Simulation summary

Calculations on Pt(Rh) in CuRhV6 (Pm-3, no. 200) (1 of 4 replaced) with HSE06 yield a substitution energy of -0.39 eV.
With HSE06, we obtain for the (100) Mo2Nb6Ta surface (C2/m, no. 12) (t_film = 19.5 Å) an electronic density of states near the Fermi level (within about 0.2 eV) of 0.852 states/eV per atom.
Calculations on Cl substituting for Se (site 1 of 3) in La6BiSe5 (C2/m) (1 in 15) with MACE-MPA-0 (machine-learned potential) yield a substitution energy of 0.74 eV.
With PET-OMat-S (machine-learned potential), we obtain for the (001) Al3Fe surface (P4_2/mnm, no. 136) (t_film = 6.3 Å) a γ_surf of 2.03 J m-2.
Calculations on Mg6Si2N (Fm-3m, no. 225) with PET-OMat-S (machine-learned potential) yield a polycrystalline longitudinal sound velocity of 6.887 km s⁻¹, an aggregate shear-wave velocity V_S of 4.025 km s⁻¹ and an elastic Debye temperature θ_D of 516.3 K.
With r2SCAN, we obtain for the (010) Pd2AsTe surface (P2_1/c, no. 14) (t_film = 9.7 Å) an electronic density of states near the Fermi level (within about 0.2 eV) of 0.544 states/eV per atom.
Calculations on PuBr3 (Cmcm) with rVV10+SOC yield a magnetic moment of 1.18 μB/atom.
Calculations on a neutral N vacancy in OsCd2C6N6 (P-31m) (30-atom cell, from the pure elements) with MACE-MPA-0+D3(BJ) (machine-learned potential) yield an E_f of 4.38 eV.
Calculations on a sheet of Si2Te3 with PBEsol yield an electronic density of states near the Fermi level (within about 0.4 eV) of 0.340 states/eV per atom.
Calculations on Be substituting for Si in YSi2 (P6/mmm) (1 in 16) with PBEsol yield a substitution energy of -0.57 eV.
Calculations on a (101) film of CdO (~10 Å thick, outermost Cd replaced by Mg) with HISS yield a computed direct gap E_g,dir of 2.974 eV.
With r²SCAN+D3(BJ), we obtain for the (100) ordered Mg0.6Zn0.4 surface (Immm, no. 71) (t_film = 4.4 Å) an electron work function of 3.79 eV.
With r²SCAN+SOC, we obtain for Pd substituting for Ag in SrAgSi (I-4m2) (1 in 10) (remark: doubtful: it includes the strain energy of another functional's geometry) a substitution energy of -0.94 eV.
With r2SCAN, we obtain for Na(Sr) (12-fold site) in n = 2 Ruddlesden–Popper Ti2Sr3O7 (1 of 6 replaced) a substitution energy of 5.04 eV.
Calculations on Se substituting for Ag in AgAlO2 (Pna21) (1 in 8) with r2SCAN yield a total spin magnetic moment of the cell of 1 μB and a maximum spin magnetic moment on a single atom of 0.364 μB.
Calculations on ScSbSe2Te (Cm, no. 8) with rVV10 yield a min. optical phonon freq. at Γ (imag. as negative) of 46.84 cm-1.